crystal, symmetry, method, calculated direct gap Eg^dir [eV], calculated SOC-corrected band gap [eV], calculated lowest direct bandgap including spin-orbit interaction [eV]
BaSrGe, P4/nmm, HSE06, 0.27, 0.22, 0.22